DFT results

| crystal | case | theory | remark | result |
|---|---|---|---|---|
| substitutional OH on the Se site in freestanding single-layer 1T-SnSe2 | - | dielectric-dependent range-separated hybrid r2SCAN | a shallow level, mostly set by the cell's size; depends on the cell's size; such values missed their lab check | charge-state transition level (0/+1) referenced to the VBM 1.61 eV; charge-state transition level (0/+1) under the CBM 0.75 eV; ε(+1/0) − E_vac -5.44 eV |
| In-Ga-Zn oxide (amorphous, 2:1:2 metal atomic ratio) | O atom (bonded to 3 In and 1 Zn at 1.97 to 2.35 Å), undefected host, quenched structure no. 3 | HSE06 on r2SCAN geometries | such values missed their lab check; a learned potential made the glass | ¹⁷O QCC (C_Q) 3.11 MHz |
| amorphous SiO2 with 4.1 OH/nm² | (benzene)(1,3-cyclohexadiene)ruthenium adsorbed on a full inhibitor layer of (dimethylamino)trimethylsilane (bound by SiMe3(NMe2) + H* → SiC3H9* + C2H7N; 2.8 per nm²), A = 1.45 nm² per cell | r2SCAN+rVV10 | not checked against measurements; one patch of a glass that a learned potential made; the slab has a lower form | E_ads of the molecule (negative = bound) -0.64 eV |
| the aqueous cleavage of the Si-C bond of Si(OH)2F-CH2SiH3 (a cluster model of SiC or SiCO) by acid hydrolysis with H3O⁺ | 3 further explicit waters, etchant at 1 mol/L, direct path with no adduct | B3LYP-D4/C-PCM | this method missed its lab check; probably too high, as the hydronium must stay beside the bond | free energy difference at 25 °C between the two points that fix the ωB97M-V barrier (upper minus lower) 169.4 kJ mol⁻¹ |